Computed values

Crystal	Space group	Case	Functional	Remark	Result
Sc4SiAsS2	P2/m	Al substitutional on Si, substitution level 1/4	LDA	doubtful: it includes the strain energy of another functional's geometry	energy of substitution 1.55 eV
In3Ga5Se4S4	Pm	2D slab, 2L	PBEsol+D3	doubtful	IP 5.55 eV
Sc3NiAl5	P-62m	(10-10) surface, 17.3 Å film	optB86b-vdW	doubtful: it includes the strain energy of another functional's geometry	surface formation energy 1.69 J/m2
Sc3Ga4Ge2	P-62m	(10-10) surface, 5.9 Å film	HSE12	doubtful: it includes the strain energy of another functional's geometry	surface formation energy 0.92 J/m2
Ba3SrAu4Sn4	C2/m	-	PBEsol	doubtful: the cell and its end members may not have kept one structure	excess enthalpy over a mechanical mixture of P63/mmc BaAuSn and P63/mmc SrAuSn 6.606 meV/atom
Rb2PdF3Cl	Amm2	(110) slab, 5.3 Å thin film	vdW-DF3-opt1	-	EA 3.45 eV
Sr2AsI	R-3m	(11-20) slab, 13.7 Å thin film	HISS	-	calculated VBM–CBM gap 1.86 eV
Ti	Fm-3m	substitutional Mn atom, substitution level 1/27	r2SCAN	-	N(E) within ~0.4 eV of EF 1.514 states/eV per atom; spin polarization near the Fermi level -1.72 %; net spin magnetization integrated over the cell 2.806 Bohr magnetons; largest local magnetic moment (spin contribution) 3.737 Bohr magnetons
Hf4BN2	Cmcm	S substitutional on N, substitution level 1/12	BEEF-vdW	-	N(E) within ~0.4 eV of EF 0.376 states/eV per atom
hexagonal delafossite YCuO2	-	Pb substitutional on Y, substitution level 1/8	TM	doubtful	net spin magnetization integrated over the cell 0.123 Bohr magnetons; largest local magnetic moment (spin contribution) 0.020 Bohr magnetons
TaNbWMo	P4mm	(110) surface, 11.3 Å film	r2SCAN+SOC	-	work function φ 4.65 eV
Sr4SbBr5	C2/m	neutral vacancy on the Sr sublattice (next to 4 Br and 2 Sb), 30 atoms per supercell, pure elements as reference	r2SCAN+rVV10	doubtful: it includes the strain energy of another functional's geometry	E_form 4.28 eV